Calculated properties

the dissociation of an isolated ZrH$_{2}$F$_{2}$ molecule into ZrH$_{2}$F and F⁻ upon capture of a free electron was studied in B2GP-PLYP-D3(BJ)//ωB97X-D3(BJ) (remark: not checked against measurements), where its 0 K thermochemical threshold energy equals 3.56 eV. Within PBE0-D3(BJ)//ωB97X-D3(BJ), the gas-phase dissociative ionization e⁻ + BMe(OH2) → BMe⁺ + H2O + 2 e⁻ (remark: not checked against measurements) is found to have a 0 K thermochemical threshold energy of 8.76 eV. the dissociation of an isolated OsOCl$_{3}$ molecule into OsCl$_{3}$ and O⁻ upon capture of a free electron was studied in r2SCAN-D4//ωB97X-D3(BJ) (remark: not checked against measurements), where its 0 K thermochemical threshold energy equals 3.95 eV. Within ωB97M-V//ωB97X-D3(BJ), the gas-phase dissociative ionization e⁻ + RuMe2 → RuMe + CH3⁺ + 2 e⁻ (remark: not checked against measurements) is found to have a 0 K thermochemical threshold energy of 12.04 eV.